Calculated properties

According to isotropic Eliashberg theory in PBEsol, Lu2IrPt (space group Fm-3m) has a superconducting Tc within the isotropic approximation to Eliashberg theory of 0.0 K.
According to r2SCAN+rVV10, for the best-conducting or the mean polarisation, YGaBr (space group P-3m1) has a threshold energy for interband transitions to give ε″ = 1 (most conductive or averaged polarisation) of 0.53 eV.
At the PBEsol, quasi-harmonic to first order level, ThRuSi3 (space group I4mm) shows a direction-averaged linear CTE at 300 K from PBEsol of 7.3 ×10⁻⁶ K⁻¹, an average αL (PBEsol, 300–1000 K) of 7.9 ×10⁻⁶ K⁻¹, a thermodynamic Gruneisen parameter γth from PBEsol at T = 300 K of 1.43 and an αV BT (300 K, PBEsol) of 3.07 MPa/K.
According to HSE06, Zr3Pd4Bi4 (space group Amm2) has a theoretical smallest direct gap of 0.91 eV.
According to r2SCAN+D3, barium pernitride (BaN2) (space group P42/mnm) has a lowest plasma energy Ep over electric-field directions of 3.17 eV and a fraction of incident solar radiation absorbed by a flat surface of 40 %.
According to HSE06, CrSiSe3 (space group P312) has a theoretical energy band gap of 0.00 eV.
At the r2SCAN+rVV10 level, Sr2AcN2 (space group P-3m1) shows a volume of 26.2 Å³ per atom.
According to HSE06, In2AsSeBr (space group P3m1) has a volume of 30.4 Å³ per atom.
According to r2SCAN, for the best-conducting or the mean polarisation, CdI2-type palladium ditelluride has a lowest plasmon energy (best-conducting or mean polarization) of 18.32 eV.
At the linear response in PBEsol level, ScMg3 (space group Fm-3m) shows an electron-phonon coupling parameter λel-ph of 0.22.
At the PBE, averaged at 300 K level, HfSeI2 (space group C2/m) shows a mean hole effective mass mh* of 1.05 m₀.
At the phonons alone in r2SCAN, at 300 K level, OsIr3Al4 (space group Im-3m) shows a mean free path of conduction electrons at 300 K with the r2SCAN meta-GGA of 90.1 nm.
At the r2SCAN+rVV10 level, ScCuGe (space group P-62m) shows a fraction of incident solar radiation absorbed by a flat surface of 50 %, a −ε′/ε″ (1550 nm) of 0.00, a 1550 nm reflectivity of 53 % and a polarization contrast in reflectance at 1550 nm of 6 points.
According to r2SCAN+rVV10, TlCuHfSe3 (space group Cmcm) has an εs of 38.9.
At the r²SCAN level, BrCl (space group Aem2) shows a total magnetic moment per atom of 0.00 μ_B/atom.
At the r2SCAN+rVV10 level, LiBaTeF (space group P4/nmm) shows an enthalpy of formation of -2.61 eV per atom.
According to r2SCAN+rVV10, rock-salt CsH (space group Fm-3m) has an enthalpy of formation of -0.29 eV per atom. In experiments on it, the formation enthalpy is -49.8 kJ/mol (NaCl type, 298 K).
At the r²SCAN level, PbSm3Ga5O14 (space group P3) shows a G-modulus of 43 GPa and a Young's modulus E of 117 GPa.
At the r²SCAN level, KZnAs (space group P63/mmc) shows a smallest principal value of the conduction-band effective mass tensor of 0.071 m₀, an effective electron mass mn* in the direction of largest mass of 0.361 m₀, a m*_DOS,e of 0.115 m₀, an energy of the next band above the CBM at the same k-point, relative to the CBM of 0.57 eV, a mh* along the lightest direction of 0.274 m₀ and a hole effective mass in the heaviest direction of 5.94 m₀.
According to r2SCAN+rVV10, Tl3Ag2BiTe4 (space group C2/m) has an enthalpy of formation of -0.26 eV per atom.
At the r²SCAN level, La7Lu (space group Fm-3m) shows a volume of 35.9 Å³ per atom.
At the r2SCAN+D3 level, NaNH2 (space group Pmmn) shows a volumetric mass density of 1.79 g cm⁻³ and a decomposition energy ΔEd (compound minus competing phases) of -80 meV/atom. As measured, NaNH2 (orthorhombic, Fddd) has a density of 1.39 g/cm³.
At the PBEsol level, In2Sb (space group P-3m1) shows a volumetric mass density of 6.92 g cm⁻³ and a density of states at the Fermi level of 0.44 per eV per atom.
According to r²SCAN, BaBiAuO2 (space group Cmcm) has a volume of 22.8 Å³ per atom.